DFT results

formula, symmetry, system, functional, remark, result
amorphous form of InGaZnO4, -, "O atom (neighbours Ga at 2.02 Å (which has 5 O), In at 2.06 Å (5 O), In at 2.12 Å (5 O), Zn at 2.40 Å (5 O); 2.55 Å from the defect) at an O vacancy holding two H (charge 0; as two H on metals; the missing O was bonded to 1 In, 1 Ga and 1 Zn; nearest metals Ga at 1.8 Å, Zn at 2.2 Å, In at 2.3 Å, Zn at 2.8 Å and Ga at 3.6 Å)", HSE06 ΔSCF on r2SCAN geometries, not checked against measurements; a learned potential made the glass; includes a lasting rearrangement of the glass, oxygen 1s core-level binding energy minus its mean value in the film without defects -0.55 eV
the reaction acac* + HCOOH* → Hacac* + HCOO* on Mo(111), -, "Hacac: acetylacetone (enol), acac: acetylacetonate", harmonic transition-state theory on RPBE//rev-vdW-DF2, -, "log10 of the forward rate constant in s⁻¹ at 200 °C, per site at unit coverages 3.4; log10 of the forward rate constant in s⁻¹ at 300 °C, per site at unit coverages 4.9; log10 of the forward rate constant in s⁻¹ at 400 °C, per site at unit coverages 6.0; 300 °C reverse rate constant per site at unit coverages, log10(k/s⁻¹) 5.1"
bare Pnma-NiSi(010) (shortest cell edge along b), -, "N atom (bonded to 2 C and Si; one of 2 alike) of intact adsorbed SiH(NMe2)3, coverage 0.89 per nm²", r2SCAN on r2SCAN+rVV10 geometries, "the thin slab distorts; the surface is metastable, as it has a lower form; at best metastable, as a reacted form is lower", initial-state Bader charge of N (no core hole) -1.56 e; range (max − min) of N 1s shifts over like atoms in the initial-state approximation 0.15 eV
RuAl, Pm-3m, "in uniaxial strain normal to (100), lateral lattice held", r2SCAN, "run without spin, though a magnetic state lies lower at the highest stress; past the first instability in r2SCAN", in-plane normal stress component parallel to [010] at the stress maximum (positive if tensile) 21.7 GPa; in-plane normal stress perpendicular to [010] at maximum stress (tension positive) 21.7 GPa; smallest ruthenium–ruthenium separation at maximum stress between atoms that were neighbours at zero strain 2.98 Å; maximum Ru-Ru distance at maximum stress among pairs that are neighbors at zero strain 3.70 Å; smallest aluminum–aluminum separation at maximum stress between atoms that were neighbours at zero strain 2.98 Å; maximum Al-Al distance at maximum stress among pairs that are neighbors at zero strain 3.70 Å
amorphous TiO2 with 4.1 OH/nm², -, "reaction [C4H12NSi]* + Ru(tmm)(CO)3 → [C4H12NSi]Ru(tmm)(CO)2* + CO (Ru(tmm)(CO)3 = tricarbonyl(trimethylenemethane)ruthenium) at a full inhibitor layer of bis(dimethylamino)dimethylsilane (bound by SiMe2(NMe2)2 + H* → SiC4H12N* + C2H7N; 2.0 per nm²), 1.46 nm² cell", rev-vdW-DF2//r2SCAN+rVV10, not checked against measurements; an unconfirmed saddle; one patch of a glass that a learned potential made, energy of the transition state with respect to the separated reactants 1.36 eV; activation barrier from the adsorbed state 1.85 eV
gas-phase dissociative ionization e⁻ + Ti(CF3)(OMe)3 → Ti(OMe)3⁺ + CF3 + 2 e⁻, -, -, B2GP-PLYP-D3(BJ)//ωB97X-D3(BJ), not checked against measurements, 0 K thermochemical threshold energy 9.13 eV
CO* ⟶ C* + O* on NbSi2(10-12) with Si termination, -, -, harmonic transition-state theory on optB88-vdW//rev-vdW-DF2, the same calculation in rev-vdW-DF2 missed its lab check on barriers; the surface itself rearranges, "300 °C reverse rate constant per site at unit coverages, log10(k/s⁻¹) -6.0"
SiH2I2 adsorbed on bare bixbyite Y2O3(111), -, "coverage 0.52 per nm², reacted: split into SiH2I (on O and Y) and I (on Y), 1 I-Si bond opened", ωB97M-V//r2SCAN+rVV10, not checked against measurements; other products may be lower, E_ads for reactive adsorption from the gas phase (negative if exothermic) -4.65 eV
amorphous In-Ga-Zn oxide (In:Ga:Zn = 3:1:2), -, "O atom (bonded to 2 In and 1 Zn; to 4 In without the defect; 1.78 Å from the defect) at an O vacancy (charge +2; the missing O was bonded to 3 In and 1 Zn; nearest metals Zn at 1.9 Å, In at 1.9 Å, In at 2.6 Å, In at 2.9 Å and In at 3.0 Å)", r2SCAN, "not checked against measurements; a learned potential made the glass; without the cell's charged background, about 0.2 eV higher per unit of positive charge; with the core hole its sign may differ", "O 1s binding energy shift in the initial-state approximation, relative to the O mean in the pristine film -0.10 eV; initial-state ΔBE(O 1s) vs. the same atom without the defect 0.28 eV"
clean (100)-oriented TiN surface, -, "reaction Ru(EtCp)2 → C14H17Ru* + H* (by C-H scission, on the surface's metal atoms; Ru(EtCp)2 = bis(ethylcyclopentadienyl)ruthenium) at a full inhibitor layer of aniline (bound by aniline → C6H6N* + ½ H2; 4.5 per nm²), 1.78 nm² cell", rev-vdW-DF2//r2SCAN+rVV10, "not checked against measurements; from a constrained structure, not a true saddle", "energy of the transition state with respect to the separated reactants 2.61 eV; activation barrier from the adsorbed state 3.11 eV; E_TS(inhibited) − E_TS(uninhibited), each at its best site 2.13 eV"
"H2S adsorption on OH- and H-covered Ge(100)-2×1, one OH and one H per dimer, all OH on the same side of the row", -, "coverage 0.78 per nm², intact", r2SCAN+rVV10, not checked against measurements, "electronic adsorption energy ΔE_ads, exothermic negative -0.46 eV"
N dopant at the O site of amorphous In-Zn-O with cation ratio In:Zn = 1:3, -, "at an O site originally bonded to Zn at 1.98 Å, Zn at 2.03 Å, Zn at 2.04 Å, In at 2.06 Å", r2SCAN, "a learned potential made the glass; not checked against measurements, and a related check on crystals missed; the RPA puts such levels lower in energy; one site in one model", (-1/+1) charge transition level below the CBM 0.33 eV
free-standing fluorite (Fm-3m) CeO2(110) slab with 3 cation layers, -, bare, r2SCAN+rVV10, not checked against measurements, cation Bader charge averaged over cation layer 1 on both sides (layer 1 = outermost) 2.31 e; cation Bader charge averaged over cation layer 2 on both sides (layer 1 = outermost) 2.38 e
dissociation of aqueous [MoO2(H2PO4)(OH)(H2O)2] into H⁺ and [MoO2(HPO4)(OH)(H2O)2]⁻, -, "ligand, in any protonation state: phosphate", ωB97M-V/SMD//B3LYP-D4 with 12 explicit outer waters, this method missed its lab check; the method's mean absolute error on like measurements is 1.6 log units, "dissociation constant (pKa, 25 °C) 0.5; standard Gibbs energy of reaction (Δ_rG°) at 25 °C 3.1 kJ mol⁻¹"
gas-phase reaction Mo(NtBu)2(OiPr)2 → Mo(NtBu)2(OiPr) + OiPr, -, -, PBE0-D3(BJ), not checked against measurements, reaction enthalpy for bond cleavage at 298 K 378.0 kJ mol⁻¹; ΔS of reaction at T = 298 K and p = 1 bar 212 J/(mol K)
an isolated pair of neutral C and As atoms, -, "lowest electronic state found, head-on collision, by centre-of-mass energy", scalar-relativistic MP2, not checked against measurements, distance of closest approach r_0 at E = 1 eV 1.309 Å; distance of closest approach r_0 at E = 3 eV 1.264 Å; distance of closest approach r_0 at E = 10 eV 1.160 Å; distance of closest approach r_0 at E = 30 eV 1.003 Å; distance of closest approach r_0 at E = 100 eV 0.769 Å; distance of closest approach r_0 at E = 300 eV 0.555 Å